When orthorhombic iridium palladium silicide IrPdSi₂ (Pmc2₁, No. 26) is calculated with r2SCAN meta-GGA, the ΔH_f is -0.67 eV per atom.
When orthorhombic chromium manganese carbide CrMn₂C (Cmcm, No. 63) is calculated with DFT (PBEsol), the ΔH_f is -0.18 eV per atom.
When rhombohedral intermetallic Ni₂Cu₂Al₃ (R3m, No. 160) is calculated with HSE06 hybrid DFT (remark: doubtful: it includes the strain energy of another functional's geometry), the ΔH_f is -0.10 eV per atom.
We ran HSE06 hybrid DFT on hexagonal Mn₄AuC₂As (P-6m2, No. 187) (remark: doubtful: it includes the strain energy of another functional's geometry) and found that its ΔH_f is 0.24 eV per atom.